With r²SCAN, we obtain for the (130) surface plane of CaTi2O4 (Cmcm) a surface energy per unit area of 1.0 J m-2. With r²SCAN+rVV10, we obtain for the (310) surface of HgCd4S5 (I-4) a surface energy per unit area of 0.7 J m-2.